DFT results

- Pa2GeSbH2 (P-3m1): r²SCAN average Bader charge of Pa 1.75 e, average Bader charge of Ge -1.32 e, average Bader charge of Sb -1.05 e, average Bader charge of H -0.57 e
- MnPd6Pt5 (Cmmm): r²SCAN formation energy per atom -0.17 eV atom⁻¹